Computed values

With ωB97M-V//ωB97X-D3(BJ), we obtain for the gas-phase dissociation Ti(NMe2)3(O2CH)⁺ → Ti(NMe2)2(O2CH)⁺ + NMe2 (remark: not checked against measurements) a dissociation energy D_0 of 1.97 eV.

Calculations on Ge(Hf) in HfZrO4 [Pc, No. 7] (net spin 0 μB at charge 0 and 1 μB at charge -1) with DD-r2SCAN (remark: one charge is never the lowest (negative U)) yield a (0/−1) acceptor level above the valence band of 4.56 eV and a (0/−1) acceptor level below the conduction band of 1.77 eV.

Calculations on a bilayer of MoSSe (S-Mo-Se from the bottom) on MoSSe (Se-Mo-S from the bottom) with its upper layer shifted 1/6 of the cell's long diagonal from AbA AbA stacking (under a vertical pressure of 1 GPa, sites lettered from the bottom, anions in capitals, AbA BcB is at 1/3) with r2SCAN+rVV10 (remark: not checked against measurements) yield a GSFE (enthalpy) w.r.t. AbA BcB stacking of 67.71 meV per unit cell, a vertical distance between the nearest atomic planes of adjacent layers of 3.296 angstrom and an electrostatic potential step Δφ across the slab (vacuum above minus below) of -14.6 mV.

With r2SCAN, we obtain for Pt migration by the interstitial mechanism in cubic Y2O3 [Ia-3] (path: the lowest for long-range travel, charge 0) (remark: a rival form or path lies close; not checked against measurements) a diffusion barrier at -1.5% volume change under isotropic (hydrostatic) strain of 1.373 eV, a diffusion barrier at +1.5% volume change under isotropic (hydrostatic) strain of 1.601 eV, an Em at -2% biaxial (001) in-plane strain, most favourable orientation of 1.179 eV, an Em at +2% biaxial (001) in-plane strain, most favourable orientation of 1.514 eV, an Em under [110] uniaxial stress at -1% strain (most favourable orientation) of 1.403 eV and an Em under [110] uniaxial stress at +1% strain (most favourable orientation) of 1.456 eV.